DFT results

r2SCAN-D4//ωB97X-D3(BJ) gives the gas-phase ion-pair formation e⁻ + AsOCl → AsCl⁺ + O⁻ + e⁻ (remark: not checked against measurements) a thermochemical reaction threshold ΔE(0 K) of 12.77 eV. r2SCAN-D4//ωB97X-D3(BJ) predicts that electron-impact ion-pair formation of As⁺ and Cl⁻ from gas-phase AsCl (remark: not checked against measurements; an atom's spin-orbit lowering may be too small) has a thermochemical reaction threshold ΔE(0 K) of 9.69 eV. ωB97M-V//ωB97X-D3(BJ) predicts that the gas-phase dissociative ionization e⁻ + SiEtCl → SiEt + Cl⁺ + 2 e⁻ (remark: not checked against measurements) has a thermochemical reaction threshold ΔE(0 K) of 17.63 eV. PBE0-D3(BJ)//ωB97X-D3(BJ) predicts that the gas-phase ion-pair formation e⁻ + ReF3 → ReF2⁺ + F⁻ + e⁻ (remark: not checked against measurements) has a thermochemical reaction threshold ΔE(0 K) of 10.42 eV. ωB97M-V//ωB97X-D3(BJ) gives the gas-phase dissociative ionization e⁻ + ZrCl3(O2CH) → ZrCl2(O2CH)⁺ + Cl + 2 e⁻ (remark: not checked against measurements) a thermochemical reaction threshold ΔE(0 K) of 11.73 eV. r2SCAN-D4//ωB97X-D3(BJ) predicts that the gas-phase electron-impact dissociative ionization Mo(CO)5(PH3) + e⁻ → CO⁺ + Mo(CO)4(PH3) + 2e⁻ (remark: not checked against measurements) has a thermochemical reaction threshold ΔE(0 K) of 15.61 eV. CCSD(T)//ωB97X-D3(BJ) predicts that the gas-phase DEA channel MgCl(NH<sub>2</sub>) + e⁻ → MgCl⁻ + NH<sub>2</sub> (remark: not checked against measurements) has a thermochemical reaction threshold ΔE(0 K) of 2.00 eV. B2GP-PLYP-D3(BJ)//ωB97X-D3(BJ) predicts that the gas-phase dissociative electron attachment e⁻ + Cr(acac)3 → Cr(acac)2 + acac⁻ (acac: acetylacetonato) (remark: not checked against measurements) has a thermochemical reaction threshold ΔE(0 K) of 0.57 eV. PBE0-D3(BJ)//ωB97X-D3(BJ) gives the gas-phase dissociative electron attachment e⁻ + InMePh → InPh + CH3⁻ (remark: not checked against measurements) a thermochemical reaction threshold ΔE(0 K) of 1.15 eV. ωB97M-V//ωB97X-D3(BJ) gives the gas-phase ion-pair formation e⁻ + VMe4 → VMe3⁺ (rearranged) + CH3⁻ + e⁻ (remark: not checked against measurements; unsure, as CCSD(T) disagrees) a thermochemical reaction threshold ΔE(0 K) of 8.60 eV. B2GP-PLYP-D3(BJ)//ωB97X-D3(BJ) predicts that the gas-phase ion-pair formation e⁻ + tBu-dad → (CH3)3CNCHCHNC(CH2)(CH3)2⁺ (rearranged) + H⁻ + e⁻ (parent molecule: 1,4-di-tert-butyl-1,4-diazabutadiene) (remark: not checked against measurements) has a thermochemical reaction threshold ΔE(0 K) of 8.28 eV. PBE0-D3(BJ)//ωB97X-D3(BJ) gives dissociative electron attachment to gas-phase ZrOI2 yielding ZrI2⁻ + O (remark: not checked against measurements; a ground state's spin is unsure) a thermochemical reaction threshold ΔE(0 K) of 5.92 eV. ωB97M-V//ωB97X-D3(BJ) gives the gas-phase dissociative electron attachment e⁻ + SnMe3(GeH3) → SnMe2(GeH3) + CH3⁻ (remark: not checked against measurements) a thermochemical reaction threshold ΔE(0 K) of 2.86 eV. PBE0-D3(BJ)//ωB97X-D3(BJ) predicts that the dissociation of an isolated SnHI molecule into SnH and I⁻ upon capture of a free electron (remark: not checked against measurements) has a thermochemical reaction threshold ΔE(0 K) of -0.22 eV. CCSD(T)//ωB97X-D3(BJ) predicts that dissociative electron attachment to gas-phase RuFCl3 yielding F⁻ and RuCl3 (remark: not checked against measurements; some of this molecule's thresholds have a large triples correction; a ground state's spin is unsure) has a thermochemical reaction threshold ΔE(0 K) of -0.16 eV. PBE0-D3(BJ)//ωB97X-D3(BJ) predicts that the gas-phase dissociative ionization e⁻ + InMeBr → InMe⁺ + Br + 2 e⁻ (remark: not checked against measurements) has a thermochemical reaction threshold ΔE(0 K) of 9.65 eV.